First-principles data

free-standing (10-10)-cut membrane of corundum-structured Ga2O3 (R-3c) comprising 10 cationic layers, indexed on a 5.0 × 5.0 × 13.4 Å cell, with 7 H2O taken up on each face per 67 Å² cell by r²SCAN+rVV10 (remark: not checked against measurements; some molecules are loosely bound and turn easily; sensitive to the arrangement of H) → interlayer relaxation between cation layers 7 and 8 relative to the bulk (numbered from the surface with the higher vacuum level) 0.5 %, interlayer relaxation between cation layers 8 and 9 relative to the bulk (numbered from the surface with the higher vacuum level) -0.9 %, interlayer relaxation between cation layers 9 and 10 relative to the bulk (numbered from the surface with the higher vacuum level) 2.4 %
isolated slab with 8 metal-atom layers built from bulk non-polar Pbcn Hf0.5Zr0.5O2 in the (111) orientation, indexed on a 4.9 × 5.7 × 5.2 Å cell, Hf and Zr in alternate planes, bare by r²SCAN+rVV10 (remark: this method missed its lab check; it may have no barrier to the lower form; only metastable) → interlayer relaxation between cation layers 7 and 8 relative to the bulk (numbered from the surface with the higher vacuum level) -0.2 %